Computed values

compound & symmetry & theory & wavenumber of the lowest infrared-active vibration [cm⁻¹] \\
\hline
CdNpO$_4$ & Cmmm, no. 65 & derived from displacements and Berry phases for the dielectric response (r2SCAN) & 140 \\
CdMn$_2$SnO$_6$ & R3, no. 146 & derived from displacements and Berry phases for the dielectric response (r2SCAN) & 120 \\
BaCrReO$_6$ & P312, no. 149 & derived from displacements and Berry phases for the dielectric response (r2SCAN) & 87 \\
Mg$_3$MnTe$_4$ & P-4m2, no. 115 & derived from displacements and Berry phases for the dielectric response (r2SCAN) & 181 \\
Mg$_2$VWO$_6$ & P1, no. 1 & derived from displacements and Berry phases for the dielectric response (r2SCAN+U+rVV10) & 200 \\
GdAgTe2 & P-421m & derived from displacements and Berry phases for the dielectric response (r2SCAN) & 40 \\
MnTiO$_3$ & R3c, no. 161 & derived from displacements and Berry phases for the dielectric response (r2SCAN+U) & 183 \\
wolframite-type MnMoO$_4$ & - & derived from displacements and Berry phases for the dielectric response (r2SCAN+U) & 146 \\
V2O3 & C2/c & derived from displacements and Berry phases for the dielectric response (r2SCAN+U) & 334 \\
Li$_4$NiFe$_3$(PO$_4$)$_4$ & Pm, no. 6 & derived from displacements and Berry phases for the dielectric response (r2SCAN+U) & 183 \\
SrCaCuO$_3$ & Imm2, no. 44 & derived from displacements and Berry phases for the dielectric response (r2SCAN+U) & 108 \\
MgMo$_2$O$_5$ & Cmcm, no. 63 & derived from displacements and Berry phases for the dielectric response (r2SCAN+U) & 83 \\
SrLaZnRuO$_6$ & Pc, no. 7 & derived from displacements and Berry phases for the dielectric response (r2SCAN) & 110 \\
LuVO3 & Pnma & derived from displacements and Berry phases for the dielectric response (r2SCAN+U) & 105 \\
AgZn(SeO$_4$)$_2$ & C2/m, no. 12 & derived from displacements and Berry phases for the dielectric response (r2SCAN) & 97 \\
Al$_4$V$_2$O$_9$ & P-3c1, no. 165 & derived from displacements and Berry phases for the dielectric response (r2SCAN+U) & 83 \\
Li$_7$W$_5$O$_{16}$ & P1, no. 1 & derived from displacements and Berry phases for the dielectric response (r2SCAN+U+rVV10) & 66 \\
Ba$_2$MnO$_3$ & C2/c, no. 15 & derived from displacements and Berry phases for the dielectric response (r2SCAN+U) & 89 \\
MgMnTi2O6 & R3 & derived from displacements and Berry phases for the dielectric response (r2SCAN+U) & 183 \\
Ca$_5$VO$_6$ & C2/m, no. 12 & derived from displacements and Berry phases for the dielectric response (r2SCAN) & 188 \\
MgMnF$_5$ & P-1, no. 2 & derived from displacements and Berry phases for the dielectric response (r2SCAN+U) & 100 \\
Li$_4$Ni$_3$Mn(PO$_4$)$_4$ & Pm, no. 6 & derived from displacements and Berry phases for the dielectric response (r2SCAN+U) & 173 \\
double perovskite strontium copper tellurate & - & derived from displacements and Berry phases for the dielectric response (r2SCAN+U) & 143 \\
CdMnSn$_2$O$_6$ & R3, no. 146 & derived from displacements and Berry phases for the dielectric response (r2SCAN) & 118 \\